Simulation summary

Calculations on a P dopant on a Te site in tetragonal HfRb₄Te₄ (I4̄2m) (on 1 of 16 sublattice sites) with r²SCAN+rVV10 yield a total spin magnetic moment of the cell of 1 Bohr magnetons and a maximum atom-resolved spin moment of 0.428 Bohr magnetons.

With PBEsol, we obtain for the (101) surface of VCo4Al5 (P4/mmm) (11.0 Å film) a mean nearest-neighbour (NN) spacing of 2.422 angstrom, a distance between the top and bottom atomic planes of the slab of 10.57 angstrom and a closest atom–atom distance of 2.368 angstrom.

Calculations on trigonal SbTeBr (P3m1) with optB86b-vdW yield a mean atomic volume of 32.9 A^3/atom.

Calculations on a cubic CoRuSc₂(110) slab (Fm3̄m) (8.8 Å slab) with HSE12s yield a mean density of states in a window of roughly ±0.2 eV centred on E_F of 0.593 states/eV per atom.

With PBEsol, we obtain for a neutral O vacancy in CeCuOS (P4/nmm) (32-atom cell, from the pure elements) an energy of formation of 5.97 eV.

Calculations on the (001) surface of Sr5Sn2 (C2/c) (8.4 Å film) with HSE06 yield a computed smallest direct gap of 0.315 eV.

With r²SCAN, we obtain for a neutral Si-on-Ru antisite in monoclinic Ru₂MoZr₃Si₃ (Cm) (simulation box of 27 atoms) a mean density of states in a window of roughly ±0.4 eV centred on E_F of 0.369 states/eV per atom.

Calculations on triclinic As₅P₃ (P1) with rVV10 yield a computed energy gap of 0.00 eV.

With r²SCAN+D3(BJ), we obtain for a S dopant on a F site (site 3 of 4) in monoclinic Y₂SrF₈ (C2) (on 1 of 24 sublattice sites) a total spin magnetic moment of the cell of 1 Bohr magnetons and a maximum atom-resolved spin moment of 0.675 Bohr magnetons.

With PBEsol, we obtain for the (100) surface of ScAgAs2 (P4/nmm) (9.6 Å film) a surface energy γ of 1.20 J m-2.

Calculations on S substituting for O (site 2 of 3) in Mn4SnO8 (C2/m) (1 in 16) with r²SCAN+rVV10 (remark: not the ground state) yield a total spin magnetic moment of the cell of 32 Bohr magnetons and a maximum atom-resolved spin moment of 3.552 Bohr magnetons.

With optB88-vdW, we obtain for a neutral Mo-on-Ga antisite in cubic GaPtMo₆ (Pm3̄) (simulation box of 32 atoms) a mean density of states in a window of roughly ±0.4 eV centred on E_F of 0.733 states/eV per atom.

With r²SCAN+D3(BJ)-ATM, we obtain for monoclinic Pt₄Y₃Ge₄ (C2/m) a mean density of states in a window of roughly ±0.4 eV centred on E_F of 0.364 states/eV per atom.

Calculations on a tetragonal PbCa₄Te₅(100) slab (I4/mmm) (9.0 Å slab) with PBEsol yield a surface energy γ of 0.58 J m-2.

Calculations on a neutral native As interstitial in cubic PdRuAs (F4̄3m) (simulation box of 48 atoms) with r²SCAN yield a mean density of states in a window of roughly ±0.4 eV centred on E_F of 0.383 states/eV per atom.

Calculations on a neutral Ni vacancy (next to 7 Ni, 2 Pd and 3 Pt) in monoclinic Ni₃PdPt (C2/m) (30-atom supercell, referenced to the pure elements) with r²SCAN yield an energy of formation of 1.38 eV.